{"compound": "MgMnF4", "space_group": "Cmmm", "method": "GGA-PBE", "Hill-averaged shear modulus GH [GPa]": 34.93, "Young's modulus E in the Hill approximation [GPa]": 92.76, "highest spin magnetic moment among all atomic sites [μ_B]": 4.479, "Poisson's ratio (Voigt–Reuss–Hill average)": 0.328, "polycrystalline P-wave velocity [km/s]": 6.312, "aggregate shear-wave velocity VS [km/s]": 3.196}